DFT results

According to r2SCAN, the (100) surface of NaLi2AgI4 (I-42m) (9.9 Å film) has an ionization potential of 6.20 eV.

According to HSE06, the (010) surface plane of calcium lanthanum silver telluride CaLaAgTe3 (P21/m) (6.5-Å-thick slab) has an ionization potential of 4.93 eV.